DFT results

We ran HSE on AlSiO3 (space group P-31m, #162) and found that its formation energy is -2.72 eV per atom.
We ran HSE06+D3(BJ) on Nb4SeS7 (space group P3m1) and found that its volume is 18.1 Å³ per atom.
We ran GGA-PBEsol on Li3Lu3SeS5 (space group Cm, #8) and found that its hole mass (harmonic mean over directions) is 0.757 m_e, its shear modulus (Hill average) is 34.98 GPa, its Young's modulus (Hill average) is 86.11 GPa, its highest zone-centre vibration of the computed cell is 292.8 cm⁻¹, its energy of mixing from LiLuS2 and LiLuSe2 in the R-3m structure is 3.367 meV/atom and its Poisson's ratio (Hill average) is 0.231.
When neutral P(Ag) in a sheet of Ag2CdP2S6 (simulation box of 33 atoms) is calculated with HSE (remark: doubtful), the ionization energy is 5.80 eV.